crystal	space group	case	theory	E_vac − E_CBM [eV]
MgZn3S4	Cm	(010) surface, 7.7 Å film	HSE	3.03
Ge3As2P	C2/m	two-dimensional structure, 2 ML	HSE06+D3(BJ)	3.74